K2ScRuO6 (Fm-3m), La substituting for Sc, 1 in 4
functional: PBEsol
substitutional energy: 2.1 eV

BaH5O3Cl (P4/nmm, no. 129), Lu_Ba, 1/4 substitution
functional: rVV10
substitutional energy: 3.2 eV

KNbO3 (Pm, no. 6), La_K, 1/6 substitution
functional: HSE06
remark: doubtful
substitutional energy: -2.9 eV

FeGa3 (P4_2/mnm, no. 136), Sc_Ga (2-fold site), 1/24 substitution
functional: LDA
remark: doubtful: it includes the strain energy of another functional's geometry
substitutional energy: 0.0 eV

Pd3In (Pm-3m, no. 221), Co_In, 1/8 substitution
functional: PBEsol
remark: doubtful: a missing or small moment may come from starting with too little spin, or none
substitutional energy: 2.8 eV

Ga2AlAs3 (Cc, no. 9), C_As (site 3 of 3), 1/24 substitution
functional: PET-OMat-S (machine-learned potential)
substitutional energy: 2.1 eV

CdZn3S3Te (Cm, no. 8), Bi_S (site 3 of 3), 1/12 substitution
functional: r²SCAN+D3(BJ)
substitutional energy: 3.0 eV

InGa3N3As (Cm, no. 8), P_N (next to 3 Ga and 1 In), 1/12 substitution
functional: PBEsol
substitutional energy: -0.1 eV

PtPdAl (Pnma, no. 62), Hg_Al, 1/8 substitution
functional: HSE06
substitutional energy: 2.8 eV

SrAuSi (P-6m2, no. 187), Ga_Si, 1/8 substitution
functional: TM
remark: doubtful: it includes the strain energy of another functional's geometry
substitutional energy: 0.1 eV

Ca2AgSi3 (Fmmm, no. 69), Pt_Ag, 1/4 substitution
functional: r2SCAN
substitutional energy: -2.0 eV

Y4Zn3Al (Pmmm, no. 47), Hf_Y (next to 2 Al and 6 Zn), 1/16 substitution
functional: r²SCAN+SOC
substitutional energy: 0.7 eV

SrAg2S2 (Fddd, no. 70), La_Sr, 1/6 substitution
functional: HSE06
remark: doubtful: it includes the strain energy of another functional's geometry
substitutional energy: 0.9 eV

Zn3Se2Te (P3m1), Cl substituting for Se (site 1 of 2), 1 in 8
functional: PBEsol
substitutional energy: 1.0 eV

ZrAuGa (Pnma, no. 62), Si_Ga, 1/8 substitution
functional: r²SCAN+rVV10
remark: doubtful: it includes the strain energy of another functional's geometry
substitutional energy: -0.1 eV

SrMg2Pt (R3m, no. 160), Au_Pt, 1/8 substitution
functional: r2SCAN
substitutional energy: 0.6 eV

HgZn3O4 (Pmn2_1, no. 31), Al_Hg, 1/4 substitution
functional: PET-OMat-S (machine-learned potential)
substitutional energy: -5.7 eV

In2Ga5P3Sb4 (Cm), N substituting for P (next to 4 In), 1 in 9
functional: OFR2
remark: doubtful: it includes the strain energy of another functional's geometry
substitutional energy: 1.1 eV

Ni3ZnAl2 (P4/mmm, no. 123), Pb_Al, 1/8 substitution
functional: r²SCAN+SOC
remark: doubtful: it includes the strain energy of another functional's geometry
substitutional energy: 3.2 eV

NiAs-type PtSn, Fe_Pt, 1/16 substitution
functional: r2SCAN
substitutional energy: 1.6 eV

In3Ga4AlN8 (R3m, no. 160), Ge_In (site 2 of 3), 1/9 substitution
functional: HSE06
remark: doubtful: it includes the strain energy of another functional's geometry
substitutional energy: -0.3 eV

Mg2In9Bi (P4/mmm), Ca substituting for Mg, 1 in 4
functional: r2SCAN
substitutional energy: -1.3 eV

chalcopyrite ZnGeAs2, Ag_Ge, 1/8 substitution
functional: SevenNet-l3i5 (machine-learned potential)
substitutional energy: 1.7 eV

Sr3SbO6 (R-3, no. 148), Y_Sr (site 1 of 2), 1/12 substitution
functional: TM
remark: doubtful: it includes the strain energy of another functional's geometry
substitutional energy: -4.7 eV